## MgCuP (F-43m)
DFT-r2SCAN results
distance to the next valence band: 0.00 eV

## AuNpCl6 (P-1)
r2SCAN+rVV10 shifted to the HSE06 gap results
calculated onset above band gap: 0.06 eV
onset of direct absorption at 10 per μm: 2.59 eV
direct absorption at 589 nm: 2.5 per μm
efficiency of an ideal solar cell 0.5 μm thick by direct absorption: 22.2 %

## langasite-type Ba3O14P2TeZn3
r2SCAN shifted to the HSE06 gap results
onset of direct absorption at 1 per μm: 5.67 eV
calculated onset above band gap: 0.68 eV
onset of direct absorption at 10 per μm: 6.07 eV
direct absorption at 589 nm: 0.00 per μm
efficiency of an ideal solar cell 0.5 μm thick by direct absorption: 0.0 %

## Al4Ca2Ge2Pt (I4/mmm)
DFT-r2SCAN results
electrons per atom (filled shells, Ge 4p): 3.6
band centre from the Fermi level (filled shells, Ge 4p): -3.00 eV